Computed values

Task: estimate the r2SCAN result for oxygen vacancy in TaN(001)/a-HfO₂/TaN(001) stack with 4.8 extra O atoms per nm² (within the amorphous HfO₂ layer, d = 4.1 Å from the electrode's outermost plane, interface 1, 3 Hf neighbours, 8.0×10¹³ cm^-2) (remark: one site in one model).
Answer: Bader charge transfer from defect to electrode, in electrons gained by the electrode 1.01 and d_min(Hf–Hf) across the vacancy 3.58 Å

Q: What does r²SCAN+rVV10 give for As_Se point defect in suspended monolayer 1T-ZrSe₂ (remark: such values missed their lab check)?
A: The charge-state transition level (1+/1-) referenced to the VBM is 0.04 eV, the charge-state transition level (1+/1-) under the CBM is 0.80 eV and the charge-state transition energy E(+1/-1) on the absolute vacuum scale is -5.94 eV.

Task: estimate the optB88-vdW//rev-vdW-DF2 result for the bond-breaking step that turns adsorbed NHCHCHN into adsorbed NCHCHN plus hydrogen adatom on Al/Ni-terminated NiAl(110) (remark: not checked against measurements).
Answer: reaction energy E_rxn, non-interacting separate adsorbates -0.10 eV

Task: estimate the RPBE//r²SCAN+rVV10 result for the reaction benzotriazole → C6H4N3* + H* (by N-H scission) on Ru(0001) (clean surface) (simulation cell cross-section 1.01 nm²) (remark: not checked against measurements).
Answer: reaction energy to the adsorbed products relative to the separated reactants (annealed surface) -0.72 eV

Q: What does PBEsol give for wurtzite GaN with Ca on 33.3% of the cation sites and Nb on 16.7% of the cation sites (stress-free, one quasi-random Ga24Ca16Nb8N48 cell, single domain) (remark: the same calculation in r2SCAN+rVV10 missed its lab check; functionals disagree widely)?
A: The clamped-film piezoelectric coefficient d33,f along c is 10.86 pm/V.

Task: estimate the PBE0-D3(BJ)//ωB97X-D3(BJ) result for dissociative ionization of gaseous MgF(NH₂) by electron impact to give MgF + NH₂⁺ + 2 e⁻ (remark: not checked against measurements).
Answer: thermodynamic energy threshold E_thr at 0 K 14.42 eV

Task: estimate the rev-vdW-DF2//r²SCAN+rVV10 result for the reaction La* + 3 F* + NMe3(g) → La vacancy + LaF3(NMe3)(g) at a top La atom (originally bonded to 9 F) on (0001) LaF₃ surface (1.33 nm^2 surface supercell) (remark: not checked against measurements).
Answer: net reaction energy per atom removed 4.25 eV

Q: What does CCSD(T)//ωB97X-D3(BJ) give for the gas-phase electron-impact dissociative ionization e + CF₃OCF=CF₂ → F⁺ + CF₃OCCF₂ + 2e (parent molecule: perfluoro(methyl vinyl ether))?
A: The thermodynamic energy threshold E_thr at 0 K is 22.56 eV.

Q: What does RPBE//r²SCAN+rVV10 give for the reaction Mg(C5H5)2(g) → MgC5H5* + C5H5* (dissociative adsorption; MgC5H5 goes to the N atom and C5H5 to the Ga atom) at two bonded surface atoms (bare Ga and bare N) on clean GaN (101̄0) facet (periodic surface cell, 1.32 nm²) (remark: not checked against measurements)?
A: The reaction energy ΔE, separated reactants → product, at the most favorable site found is 0.25 eV.

Task: estimate the r²SCAN+rVV10 with HSE06 band edges result for interstitial Ti in AlSb (F-43m) (remark: a lower state may be missing; spin-orbit coupling matters here, and is left out; less sure for a partly filled d or f shell).
Answer: charge-state transition level (1+/0) referenced to the VBM 1.60 eV and charge-state transition level (1+/0) under the CBM 0.16 eV

Q: What does PBEsol ΔSCF on r²SCAN+rVV10 geometries give for a Cl atom (bonded to 2 Ti of the surface) of the adsorbed product of the step MoO2Cl* → MoO2* + Cl* (earlier: MoO2Cl2 dissociates at its bond to Cl) on bare anatase TiO2(101) (coverage 0.86 per nm²) (remark: its lab check passed, but had no case like this; the product may have lower forms)?
A: The Cl 2p3/2 XPS peak position on a binding-energy scale zeroed at the adsorbate-free surface's vacuum level and calibrated with one measured line is 203.91 eV.

Task: estimate the HSE06 ΔSCF on r²SCAN+rVV10 geometries result for a surface N atom (bonded to 2 Si, and to O of the adsorbate; 0.3 Å below the adsorbate-free surface's top heavy atom) beside intact adsorbed O2 on bare β-Si3N4(0001) (coverage 0.67 per nm²) (remark: its lab check passed, but had no case like this; the surface is metastable, as it has a lower form; at best metastable, as a reacted form is lower).
Answer: N 1s XPS peak position on a binding-energy scale zeroed at the adsorbate-free surface's vacuum level and calibrated with one measured line 405.33 eV and N 1s BE shift from the substrate signal 2.67 eV

Q: What does LDA give for polar orthorhombic (Pca21) ZrO₂ with Ba on 3.12% of the cation sites and compensating vacancies on 1.56% of the O sites ((001) film, εxx = εyy = -2%, single SQS cell (Zr₃₁BaO₆₃)) (remark: not checked against measurements)?
A: The theoretical band gap (counting any defect levels) is 3.73 eV.

Task: estimate the HSE06 on r²SCAN geometries result for an O atom (bonded to 3 Ga; 3.71 Å from the defect) at interstitial H (charge +1; as a hydroxyl; nearest metals Ga at 2.3 Å, In at 2.5 Å, In at 2.5 Å, Ga at 2.7 Å and Ga at 2.9 Å) in amorphous In-Ga-O with In:Ga = 1:2 (remark: such values missed their lab check; a learned potential made the glass).
Answer: C_Q(¹⁷O) 5.71 MHz

Q: What does HSE06 give for o-ZrO₂ (Pca21) with 6.25 cation % La filled layer by layer into adjacent cation planes stacked along [001] and compensating vacancies at 1.56% of the O positions (no external stress, supercell composition Zr₃₀La₂O₆₃)?
A: The mean static k value at fixed strain is 26.6, the static dielectric constant along the long a axis at fixed strain is 22.4, the static dielectric constant along b at fixed strain is 27.8 and the low-frequency dielectric constant along [001], the polar axis, at constant strain is 29.8.

Q: What does binary-encounter-Bethe (BEB) theory on Hartree-Fock orbitals with an ωB97M-V threshold give for gaseous BMe2(OMe) (name: methoxydimethylborane) (remark: not checked against measurements)?
A: The total electron-impact ionization cross section at 12 eV is 0.168 Å², the total electron-impact ionization cross section at 15 eV is 0.853 Å², the total electron-impact ionization cross section at 20 eV is 3.36 Å², the total electron-impact ionization cross section at 30 eV is 7.33 Å², the total electron-impact ionization cross section at 50 eV is 10.8 Å² and the total electron-impact ionization cross section at 70 eV is 11.7 Å².